According to PBEsol, AgMoZr2 (P4/mmm) has a DOS within ~0.2 eV of E_F of 0.844 states/eV per atom, a Fermi velocity averaged over the Fermi surface of 3.802 10⁵ m/s, a Voigt–Reuss–Hill shear modulus of 34.64 GPa, a VRH-averaged elastic modulus E of 95.62 GPa, a C11 of 211.2 GPa and a C12 of 113.5 GPa. At the HSE06 level, NbTaZr (I4mm) (lattice fixed to that of TiTaNb) shows a DOS within ~0.2 eV of E_F of 1.097 states/eV per atom and a Fermi velocity averaged over the Fermi surface of 4.116 10⁵ m/s. According to r2SCAN, Ta4W (R-3m) (-3% [11-20] uniaxial strain) has a DOS within ~0.2 eV of E_F of 1.009 states/eV per atom and a uniaxial normal stress (compression negative) of -5.574 GPa. According to TPSS, Al2InMgSr (Imm2) has a DOS within ~0.2 eV of E_F of 0.268 states/eV per atom. At the WC level, La2MgY (Fm-3m) (lattice fixed to that of CaMgLa2) shows a DOS within ~0.2 eV of E_F of 1.485 states/eV per atom and a Fermi velocity averaged over the Fermi surface of 2.825 10⁵ m/s. According to optB86b-vdW, CdAu2Sn (Pm) (on the lattice of MgAu2Sn) has a DOS within ~0.2 eV of E_F of 0.315 states/eV per atom and a Fermi velocity averaged over the Fermi surface of 9.311 10⁵ m/s. At the MS-PBEl level, AgGaZr4 (I422) shows a DOS within ~0.2 eV of E_F of 1.113 states/eV per atom. At the BEEF-vdW level, Al2CuNi (P4/mmm) (lattice fixed to that of NiPtAl2) shows a DOS within ~0.2 eV of E_F of 0.253 states/eV per atom, a Fermi velocity averaged over the Fermi surface of 9.096 10⁵ m/s and a maximum atom-resolved spin moment of 0.000 Bohr magnetons. According to LDA, AgSb2Sn (Cmmm) (remark: doubtful) has a DOS within ~0.2 eV of E_F of 0.486 states/eV per atom. At the HSE06 level, CaCuRuSi2 (I-4m2) shows a DOS within ~0.2 eV of E_F of 0.438 states/eV per atom. At the HSE06 level, AlPd3Zn2 (Cmmm) shows a DOS within ~0.2 eV of E_F of 0.291 states/eV per atom. According to HSE06, AsN2SbTi4 (P-6m2) has a DOS within ~0.2 eV of E_F of 0.343 states/eV per atom.